Calculated properties

At the PBEsol level, Pt$_3$CoSi$_4$ in P2$_1$/m, No. 11 ((010) biaxial strain, ε = +2%) shows a longest distance from Si to its first shell of neighbours of 3.097 Å and a strain normal to the (010) plane of -2.332 %.
At the PBE level, high-temperature clinoenstatite (MgSiO$_3$) (uniaxial [001] strain of -1%) shows a longest distance from Si to its first shell of neighbours of 1.689 Å and a mean transverse strain of 0.245 %.
At the PBE level, W$_2$MoSi$_6$ in C222, No. 21 shows a longest distance from Si to its first shell of neighbours of 2.695 Å.
At the PBEsol level, CoCuSi$_2$ in Pmc2$_1$, No. 26 ((001) biaxial strain, ε = +2%) shows a longest distance from Si to its first shell of neighbours of 2.651 Å and a strain normal to the (001) plane of -1.952 %.
At the PBEsol level, TiPdSi$_2$ in Pmn2$_1$, No. 31 shows a longest distance from Si to its first shell of neighbours of 3.229 Å.
At the PBE level, Ti$_2$SiGe in Pmmm, No. 47 ((001) biaxial strain, ε = -1.5%) shows a longest distance from Si to its first shell of neighbours of 2.939 Å and a strain normal to the (001) plane of 1.921 %.
According to PBEsol, TiSi$_2$O$_6$ in C222, No. 21 (uniaxial [100] strain of -1%) has a longest distance from Si to its first shell of neighbours of 1.626 Å and a mean transverse strain of 0.341 %.
At the PBE level, CrB-type YSi ((100) biaxial strain, ε = +2.4%) shows a longest distance from Si to its first shell of neighbours of 2.554 Å and a strain normal to the (100) plane of -1.528 %.
At the PBEsol level, HgLa2PbSi2 in Imm2, No. 44 (-0.75% [100] uniaxial strain) shows a longest distance from Si to its first shell of neighbours of 2.641 Å and a mean transverse strain of 0.243 %.
At the PBEsol level, GeSiO$_4$ in Pmn2$_1$, No. 31 shows a longest distance from Si to its first shell of neighbours of 1.812 Å.
At the PBEsol level, CSi2N4 in P21/m (+2% uniaxial strain along [010]) shows a longest distance from Si to its first shell of neighbours of 1.754 Å and a mean transverse strain of -0.290 %.
According to r²SCAN, MoIrSiGe in Pmm2 (at 6 GPa) has a longest distance from Si to its first shell of neighbours of 3.057 Å and a change in volume of -2.381 %.
According to PBEsol, HfWTi$_2$Si$_4$ in Pm, No. 6 (uniaxial [010] strain of +2%) has a longest distance from Si to its first shell of neighbours of 2.791 Å and a mean transverse strain of -0.687 %.
At the LDA level, CeYCo$_4$Si$_4$ in C2/m, No. 12 ((001) biaxial strain, ε = -2%) shows a longest distance from Si to its first shell of neighbours of 2.432 Å and a strain normal to the (001) plane of 1.586 %.
At the PBEsol level, PtCoGeSi in Pm (+1.5% biaxial strain in the (100) plane) shows a longest distance from Si to its first shell of neighbours of 2.785 Å and a strain normal to the (100) plane of -1.203 %.
At the r²SCAN level, GeSi5 in Pmma (-2.4% uniaxial strain along [010]) shows a longest distance from Si to its first shell of neighbours of 2.396 Å and a mean transverse strain of 0.470 %.